Simulation summary

Calculations on a shorted metal-ferroelectric-metal structure of Pca2_1 Hf$_{0.5}$Zr$_{0.5}$O$_{2}$(001) with W(110) as top and bottom electrodes (8 cation planes thick, ordered alloy, bcc W strained to fit the film, abrupt single-domain model, polarization counted from cubic fluorite, with V in place of all the outermost cations and 1/2 O added for each outermost cation at its top interface, polarized away from the top interface, at the interface that the polarization points away from) with r2SCAN+rVV10 (remark: not checked against measurements; the film reconstructed here) yield a surface density of contacts between the film's O and the electrode's W of 30.3 per nm², a closest O(film)···W(electrode) contact of 2.01 Å, an interatomic distance averaged over O(film)···W(electrode) contacts of 2.14 Å, a surface density of contacts between the film's V and the electrode's W of 22.7 per nm², a closest V(film)···W(electrode) contact of 2.57 Å and an average contact length d$_{avg}$ from vanadium in the film to tungsten in the electrode of 3.19 Å.